1. amorphous In-Ga-O with In:Ga = 1:5, Ga atom (bonded to 5 O; 3.79 Å from the defect) at an O vacancy (charge +2; the missing O was bonded to 1 In and 2 Ga; nearest metals Ga at 1.9 Å, In at 2.2 Å, Ga at 2.3 Å, Ga at 3.2 Å and Ga at 3.3 Å): r2SCAN (remark: such values missed their lab check; a learned potential made the glass) quadrupole interaction constant C_Q of the ⁷¹Ga nucleus 15.4 MHz, ηQ 0.30
2. amorphous multicomponent oxide with In, Ga and Zn cations in a mole ratio of 1:4:1, Ga atom (bonded to 4 O; 2.75 Å from the defect) at an O vacancy holding one H (charge +1; as H on metal; the missing O was bonded to 1 In, 1 Ga and 1 Zn; nearest metals Ga at 2.1 Å, Zn at 2.1 Å, In at 2.7 Å, Ga at 2.7 Å and Zn at 3.1 Å): HSE06 on r2SCAN geometries (remark: such values missed their lab check; a learned potential made the glass; the sign means little, as η is near 1) quadrupole interaction constant C_Q of the ⁷¹Ga nucleus 10.7 MHz